Relaxed structures from a DFT study of Fe on Al's site at the Al core of the 30° Shockley partial in AlAs (F-43m)

They can include metastable forms and reference structures, such as a clean host or a free molecule. Learned potentials proposed many of the starting structures, and made any amorphous part.

The defect in the dipole's cell (Al287As288Fe, charge +2, net moment 5 μB), relaxed in r2SCAN:
576
Lattice="21.4726 -19.6914 0.9582 20.3661 19.6914 -0.876 0 0 16.0645" pbc="T T T"
As 12.512 9.416 -0.37
Al 14.848 10.228 -0.256
Al 28.765 10.243 -0.315
As 17.216 6.144 -0.199
As 24.182 6.137 -0.163
Al 19.539 6.955 -0.165
Al 26.487 6.962 -0.218
As 19.511 9.413 -0.187
As 26.462 9.413 -0.231
Al 21.831 10.227 -0.18
As 14.873 12.696 -0.241
As 21.833 12.685 -0.153
Al 17.208 13.509 -0.166
Al 24.147 13.502 -0.181
As 21.942 2.858 -0.076
Al 17.285 3.689 -0.128
Al 24.245 3.684 -0.097
As 17.271 15.973 -0.088
As 24.169 15.96 -0.109
Al 19.608 16.807 -0.059
Al 15.24 0.419 0.046
Al 29.096 0.469 0.041
As 12.995 -0.458 0.129
As 19.765 -0.413 0.061
As 26.796 -0.409 0.08
Al 22.071 0.404 0.053
Al 19.903 -2.868 0.175
Al 13.017 -2.921 0.28
Al 26.917 -2.869 0.256
As 29.34 -6.957 0.396
As 31.69 -3.598 0.404
Al 10.744 -6.303 0.461
Al 31.665 -6.097 0.49
As 10.779 -3.893 0.467
As 8.401 -7.01 0.589
Al 6.102 -2.9 0.705
Al 34.06 -2.844 0.786
As 6.147 -0.428 0.845
Al 3.909 0.445 0.947
As 41.264 -0.419 1.04
As 34.255 -0.388 1.108
Al 38.968 0.419 1.089
As 4.236 2.887 1.198
Al 6.597 3.685 1.269
Al 34.578 3.786 1.448
As 6.653 6.146 1.374
As 34.596 6.223 1.496
Al 8.999 6.929 1.558
Al 11.344 10.253 1.616
As 11.44 2.819 1.667
As 32.269 3.036 1.676
As 13.706 6.139 1.714
Al 29.947 7.021 1.658
As 29.939 9.461 1.675
As 9.596 -0.613 1.753
Al 13.763 3.68 1.79
As 27.657 6.16 1.784
Al 16.037 6.956 1.794
Al 23.019 6.954 1.844
As 16.02 9.418 1.765
As 22.99 9.409 1.825
Al 18.348 10.23 1.818
Al 25.302 10.226 1.786
As 18.362 12.692 1.845
As 25.297 12.679 1.811
As 18.458 2.864 1.903
As 25.41 2.862 1.917
Al 20.772 3.681 1.919
Al 27.695 3.708 1.853
As 20.705 6.137 1.852
Al 20.687 13.511 1.864
As 20.737 15.972 1.942
Al 23.059 16.806 1.925
Al 25.559 0.409 2.045
Fe 32.278 0.676 2
As 16.31 -0.412 2.109
As 23.261 -0.42 2.064
Al 11.786 0.405 2.056
Al 18.613 0.412 2.068
As 18.763 -16.813 2.181
Al 21.083 -15.98 2.151
As 21.145 -13.522 2.237
As 21.083 -3.688 2.191
Al 16.441 -2.868 2.214
Al 23.398 -2.875 2.2
As 30.18 -0.404 2.163
Al 16.544 -12.671 2.293
Al 23.471 -12.704 2.25
As 16.536 -10.222 2.325
As 23.493 -10.243 2.283
Al 18.852 -9.411 2.282
Al 25.821 -9.433 2.33
As 18.826 -6.957 2.269
As 25.814 -6.968 2.308
Al 14.183 -6.159 2.348
Al 21.142 -6.144 2.256
As 14.142 -3.702 2.308
As 28.11 -3.687 2.3
Al 28.142 -6.157 2.381
Al 9.564 -3.013 2.393
Al 30.439 -2.863 2.368
As 30.494 -10.283 2.476
Al 11.894 -9.441 2.458
As 11.881 -6.997 2.492
As 32.836 -6.954 2.523
Al 7.239 -6.204 2.61
Al 35.18 -6.17 2.715
As 7.254 -3.754 2.663
Al 7.498 0.416 2.732
As 35.236 -3.7 2.786
Al 37.592 -2.89 2.884
As 2.833 -0.421 2.962
Al 0.543 0.423 3.011
As 37.799 -0.429 3.076
Al 35.522 0.422 3.099
As 7.819 2.824 3.263
As 35.687 2.88 3.408
Al 33.436 7.012 3.525
Al 10.189 3.589 3.608
As 10.181 6.073 3.595
As 12.512 9.414 3.647
Al 31.09 3.851 3.667
As 31.102 6.271 3.663
Al 12.51 6.936 3.7
Al 28.777 10.249 3.7
As 14.944 2.858 3.838
As 17.21 6.136 3.818
Al 26.492 6.972 3.797
As 19.513 9.412 3.829
As 26.469 9.423 3.785
Al 14.845 10.231 3.762
Al 21.833 10.23 3.836
As 14.866 12.702 3.778
Al 24.162 13.513 3.834
As 21.946 2.86 3.938
As 28.851 2.888 3.861
Al 17.274 3.678 3.892
Al 24.246 3.685 3.919
As 24.189 6.14 3.852
Al 19.534 6.952 3.852
As 21.844 12.691 3.862
Al 17.202 13.509 3.853
As 17.256 15.973 3.935
As 24.216 15.977 3.904
Al 19.591 16.804 3.96
As 19.803 -0.416 4.071
As 26.663 -0.432 4.099
Al 15.085 0.411 4.083
Al 22.1 0.407 4.063
Al 28.919 0.432 4.082
As 22.221 -16.809 4.155
Al 17.628 -15.974 4.205
Al 24.554 -15.982 4.171
As 17.611 -3.692 4.218
As 24.575 -3.699 4.231
Al 19.916 -2.871 4.19
As 12.748 -0.427 4.192
As 17.675 -13.516 4.287
As 24.625 -13.523 4.262
Al 19.993 -12.696 4.253
Al 26.96 -12.713 4.33
As 20.003 -10.237 4.287
Al 15.378 -9.419 4.345
Al 22.325 -9.424 4.288
As 15.356 -6.969 4.34
As 22.307 -6.965 4.272
Al 24.63 -6.158 4.302
Al 17.665 -6.147 4.279
Al 12.958 -2.88 4.301
Al 26.893 -2.883 4.274
As 13.07 -10.244 4.434
As 26.992 -10.247 4.352
As 29.338 -6.96 4.413
As 31.696 -3.627 4.42
Al 29.327 -9.44 4.46
Al 10.689 -6.143 4.485
Al 31.669 -6.121 4.507
As 10.645 -3.654 4.498
As 8.395 -6.992 4.606
Al 6.174 -2.897 4.716
Al 34.06 -2.882 4.787
As 6.431 -0.432 4.811
Al 4.09 0.414 4.932
As 34.327 -0.42 5.095
As 41.2 -0.422 5.071
Al 38.912 0.424 5.123
Al 32.174 0.663 5.064
As 4.266 2.87 5.205
Al 6.615 3.675 5.268
Al 34.581 3.768 5.433
As 6.662 6.139 5.378
As 34.589 6.207 5.513
As 32.264 3.01 5.623
Al 9.004 6.929 5.568
Al 11.346 10.253 5.634
As 11.397 2.789 5.708
As 13.694 6.12 5.735
Al 29.943 7.022 5.695
As 29.938 9.461 5.698
Al 13.741 3.654 5.816
As 27.652 6.164 5.803
Al 16.029 6.945 5.811
As 16.017 9.409 5.779
As 22.989 9.407 5.841
Al 18.346 10.225 5.833
Al 25.301 10.222 5.803
As 25.292 12.674 5.832
As 18.462 2.863 5.916
As 25.402 2.862 5.938
Al 20.775 3.681 5.935
Al 27.685 3.715 5.857
As 20.707 6.136 5.867
Al 23.02 6.952 5.858
As 18.364 12.688 5.857
Al 20.689 13.51 5.876
As 20.743 15.972 5.948
Al 23.064 16.81 5.926
As 16.329 -0.419 6.062
As 23.238 -0.424 6.102
As 30.215 -0.392 6.052
Al 18.625 0.411 6.051
Al 25.527 0.41 6.095
As 18.748 -16.81 6.203
Al 21.072 -15.979 6.172
As 21.078 -3.691 6.214
Al 16.44 -2.874 6.214
Al 23.392 -2.879 6.222
As 21.14 -13.52 6.254
Al 16.537 -12.678 6.309
Al 23.465 -12.698 6.268
As 16.532 -10.228 6.346
As 23.491 -10.239 6.299
Al 18.848 -9.415 6.301
Al 25.82 -9.43 6.349
As 18.822 -6.96 6.291
As 25.816 -6.966 6.324
Al 14.186 -6.166 6.348
Al 21.138 -6.148 6.276
As 14.142 -3.711 6.285
As 28.113 -3.682 6.312
Al 11.66 0.391 6.275
Al 11.894 -9.446 6.442
As 11.883 -7.004 6.439
Al 28.144 -6.152 6.398
Al 30.44 -2.848 6.357
As 30.496 -10.283 6.49
As 32.836 -6.955 6.546
Al 7.234 -6.215 6.638
Al 9.537 -3.01 6.631
Al 35.176 -6.16 6.737
As 7.231 -3.77 6.717
As 35.22 -3.683 6.819
Al 37.577 -2.88 6.905
As 2.862 -0.414 6.907
Al 0.566 0.423 6.979
Al 7.367 0.44 6.954
As 37.716 -0.411 7.11
Al 35.427 0.472 7.19
As 9.541 -0.604 7.254
As 7.78 2.859 7.3
As 35.653 2.91 7.437
Al 33.431 7.017 7.542
Al 10.166 3.607 7.638
As 10.173 6.086 7.614
Al 31.101 3.757 7.678
As 31.121 6.201 7.67
Al 12.507 6.938 7.717
As 12.513 9.415 7.663
Al 28.766 10.241 7.719
As 17.216 6.144 7.833
Al 26.485 6.962 7.819
As 19.512 9.412 7.845
As 26.461 9.413 7.803
Al 14.848 10.229 7.774
As 14.873 12.699 7.788
As 14.967 2.86 7.852
As 28.843 2.895 7.869
Al 17.286 3.689 7.905
Al 24.242 3.684 7.94
As 24.181 6.137 7.871
Al 19.539 6.954 7.868
Al 21.831 10.226 7.852
As 21.833 12.685 7.879
Al 17.208 13.51 7.864
Al 24.147 13.502 7.851
As 17.27 15.975 7.939
As 24.169 15.96 7.922
Al 29.025 0.461 8.036
As 21.94 2.857 7.959
Al 19.607 16.808 7.97
As 19.761 -0.415 8.095
As 26.745 -0.419 8.096
Al 15.242 0.418 8.079
Al 22.065 0.403 8.09
As 22.229 -16.81 8.161
Al 17.614 -15.973 8.225
Al 24.564 -15.984 8.175
As 17.591 -3.687 8.237
As 24.584 -3.693 8.247
Al 19.901 -2.87 8.208
As 12.996 -0.459 8.162
As 17.67 -13.517 8.304
As 24.629 -13.524 8.269
Al 19.99 -12.697 8.271
Al 26.966 -12.722 8.34
As 20.005 -10.239 8.304
Al 22.326 -9.424 8.305
As 22.311 -6.964 8.289
Al 24.634 -6.154 8.317
Al 17.653 -6.144 8.297
Al 13.017 -2.921 8.313
Al 26.903 -2.876 8.287
As 26.994 -10.253 8.366
As 13.05 -10.225 8.45
Al 15.367 -9.416 8.362
As 15.339 -6.962 8.359
As 29.337 -6.961 8.429
As 31.683 -3.61 8.432
Al 29.328 -9.442 8.475
Al 10.744 -6.304 8.493
Al 31.664 -6.107 8.521
As 10.78 -3.894 8.5
As 8.402 -7.012 8.622
Al 6.102 -2.9 8.737
Al 34.043 -2.855 8.831
As 6.148 -0.428 8.875
Al 3.91 0.445 8.976
As 41.252 -0.417 9.065
Al 38.953 0.421 9.109
As 34.239 -0.39 9.181
As 4.236 2.887 9.23
Al 6.598 3.685 9.301
As 6.653 6.146 9.406
Al 34.571 3.782 9.486
As 34.59 6.218 9.531
Al 8.999 6.929 9.591
Al 11.345 10.253 9.649
As 11.441 2.819 9.699
As 32.255 3.042 9.696
As 13.706 6.139 9.747
Al 29.95 7.012 9.69
As 29.941 9.453 9.706
As 9.596 -0.613 9.786
Al 13.764 3.679 9.823
As 27.659 6.155 9.818
Al 16.037 6.956 9.826
As 16.02 9.418 9.795
Al 18.348 10.23 9.849
Al 25.302 10.225 9.82
As 25.297 12.679 9.844
As 18.459 2.863 9.937
Al 27.699 3.704 9.893
As 20.705 6.136 9.886
Al 23.019 6.953 9.879
As 22.99 9.409 9.858
As 18.362 12.693 9.875
Al 20.687 13.511 9.895
As 25.413 2.86 9.952
Al 20.773 3.681 9.955
As 20.737 15.973 9.971
Al 23.059 16.806 9.955
As 16.311 -0.412 10.143
As 23.26 -0.422 10.101
As 30.123 -0.424 10.094
Al 11.786 0.405 10.088
Al 18.614 0.412 10.105
Al 25.557 0.408 10.086
As 18.755 -16.812 10.21
Al 21.078 -15.981 10.181
As 21.082 -3.689 10.224
Al 16.441 -2.868 10.247
Al 23.396 -2.877 10.235
Al 32.267 0.674 10.153
As 21.143 -13.523 10.268
Al 16.539 -12.674 10.327
Al 23.469 -12.706 10.282
As 23.491 -10.245 10.315
Al 18.849 -9.413 10.314
As 18.824 -6.958 10.301
As 25.812 -6.97 10.34
Al 21.141 -6.146 10.288
As 14.142 -3.703 10.341
As 28.102 -3.691 10.331
As 16.534 -10.225 10.357
Al 25.819 -9.434 10.363
Al 14.183 -6.16 10.38
Al 28.139 -6.158 10.414
Al 9.564 -3.013 10.425
Al 30.428 -2.867 10.386
As 30.494 -10.283 10.508
Al 11.895 -9.444 10.49
As 11.881 -6.999 10.524
As 32.837 -6.954 10.557
Al 7.239 -6.204 10.642
Al 35.182 -6.172 10.748
As 7.253 -3.754 10.696
As 35.24 -3.704 10.82
Al 7.498 0.416 10.764
Al 37.597 -2.893 10.915
As 2.833 -0.42 10.989
Al 0.544 0.424 11.034
As 37.818 -0.433 11.108
Al 35.548 0.415 11.165
As 7.819 2.824 11.295
As 35.682 2.878 11.447
Al 10.189 3.589 11.64
As 10.181 6.074 11.628
Al 33.438 7.014 11.563
Al 31.107 3.849 11.72
As 31.107 6.268 11.697
Al 12.51 6.936 11.733
As 12.511 9.415 11.68
Al 28.778 10.247 11.731
As 17.21 6.137 11.85
Al 26.496 6.968 11.832
As 26.47 9.421 11.817
Al 14.846 10.228 11.793
As 14.868 12.697 11.81
As 14.944 2.858 11.871
As 28.87 2.88 11.893
Al 17.274 3.678 11.924
As 24.191 6.139 11.886
Al 19.534 6.953 11.884
As 19.512 9.413 11.861
Al 21.833 10.231 11.868
As 21.843 12.693 11.894
Al 17.203 13.507 11.885
Al 24.161 13.514 11.866
As 24.215 15.978 11.936
As 21.951 2.86 11.973
Al 24.253 3.684 11.955
As 17.26 15.97 11.966
Al 19.594 16.803 11.991
As 19.809 -0.415 12.107
As 26.694 -0.427 12.128
Al 15.085 0.411 12.116
Al 22.109 0.407 12.103
Al 28.967 0.42 12.097
As 22.219 -16.808 12.184
Al 17.625 -15.974 12.238
Al 24.554 -15.981 12.201
Al 19.918 -2.87 12.224
As 12.748 -0.427 12.225
As 17.674 -13.516 12.319
As 24.626 -13.522 12.293
Al 19.993 -12.695 12.285
As 20.004 -10.237 12.319
Al 22.326 -9.423 12.32
As 22.308 -6.964 12.305
Al 24.631 -6.156 12.334
Al 17.666 -6.146 12.312
As 17.612 -3.691 12.251
As 24.578 -3.697 12.264
Al 12.958 -2.88 12.333
Al 26.897 -2.88 12.308
Al 26.96 -12.712 12.362
As 26.993 -10.245 12.384
Al 15.38 -9.418 12.378
As 15.357 -6.968 12.372
As 29.341 -6.956 12.444
As 31.7 -3.611 12.446
As 13.071 -10.243 12.467
Al 29.328 -9.436 12.492
Al 10.689 -6.143 12.517
Al 31.67 -6.109 12.536
As 10.645 -3.655 12.53
As 8.396 -6.993 12.637
Al 6.173 -2.897 12.748
Al 34.073 -2.882 12.825
As 6.43 -0.431 12.842
Al 4.089 0.415 12.963
As 41.218 -0.423 13.1
Al 32.247 0.676 13.144
As 34.389 -0.435 13.166
Al 38.936 0.425 13.151
As 4.264 2.871 13.236
Al 6.614 3.675 13.3
As 6.662 6.14 13.41
Al 34.592 3.777 13.481
As 34.598 6.215 13.549
Al 9.004 6.93 13.6
As 11.397 2.789 13.74
As 32.284 3.029 13.685
Al 29.946 7.025 13.726
As 29.939 9.463 13.729
Al 11.344 10.257 13.665
Al 13.74 3.654 13.848
As 13.694 6.12 13.767
As 27.658 6.158 13.835
Al 16.028 6.945 13.843
As 16.017 9.409 13.811
Al 25.301 10.222 13.834
As 18.463 2.864 13.948
Al 27.703 3.706 13.893
As 20.706 6.137 13.898
Al 23.02 6.953 13.89
As 22.989 9.408 13.872
Al 18.346 10.225 13.865
As 18.364 12.688 13.89
As 25.292 12.674 13.864
Al 20.688 13.51 13.909
As 25.417 2.861 13.972
Al 20.776 3.682 13.966
As 20.743 15.972 13.981
Al 23.064 16.811 13.959
As 16.329 -0.418 14.094
As 23.265 -0.419 14.139
As 30.255 -0.377 14.092
Al 18.625 0.412 14.084
Al 25.564 0.409 14.134
As 18.752 -16.808 14.232
Al 21.075 -15.977 14.202
As 21.084 -3.687 14.247
Al 16.441 -2.873 14.246
As 21.142 -13.518 14.286
Al 16.543 -12.673 14.343
Al 23.467 -12.696 14.3
As 23.493 -10.236 14.331
Al 18.852 -9.412 14.333
As 18.825 -6.956 14.324
Al 21.142 -6.145 14.308
As 14.143 -3.709 14.318
As 28.123 -3.675 14.343
Al 23.399 -2.875 14.256
Al 11.658 0.391 14.307
As 16.536 -10.223 14.379
Al 25.822 -9.427 14.381
As 25.82 -6.962 14.356
Al 14.187 -6.164 14.38
Al 28.148 -6.146 14.429
Al 30.451 -2.833 14.391
As 30.496 -10.282 14.522
Al 11.895 -9.444 14.474
As 11.884 -7.002 14.471
As 32.835 -6.949 14.577
Al 7.234 -6.215 14.669
As 7.231 -3.77 14.749
Al 9.536 -3.009 14.663
Al 35.179 -6.167 14.769
As 35.231 -3.697 14.849
Al 37.586 -2.884 14.938
As 2.866 -0.414 14.94
Al 0.571 0.424 15.014
Al 7.365 0.44 14.986
As 37.771 -0.419 15.143
Al 35.492 0.455 15.235
As 9.539 -0.604 15.286
As 7.779 2.859 15.332
As 35.673 2.903 15.474
As 10.172 6.086 15.646
Al 33.435 7.026 15.575
Al 10.165 3.607 15.67
Al 31.122 3.778 15.732
As 31.124 6.22 15.706
Al 12.507 6.938 15.748
As 14.967 2.86 15.883
As 28.865 2.9 15.91
As 22.231 -16.809 16.193
Al 24.564 -15.983 16.207
Al 17.624 -15.971 16.261
As 17.677 -13.514 16.337
As 24.63 -13.523 16.301
Al 19.995 -12.694 16.303
As 20.009 -10.235 16.336
Al 22.33 -9.42 16.337
As 22.316 -6.96 16.321
Al 17.655 -6.141 16.329
Al 24.639 -6.148 16.349
As 17.593 -3.685 16.268
As 24.594 -3.686 16.279
Al 26.967 -12.721 16.372
As 26.996 -10.252 16.398
Al 15.37 -9.412 16.394
As 15.341 -6.958 16.391
As 13.052 -10.218 16.483
Al 29.329 -9.439 16.507
